formula, symmetry, method, ionization potential [eV]
F16NbV7(100) surface, Immm, r²SCAN+U, 3.7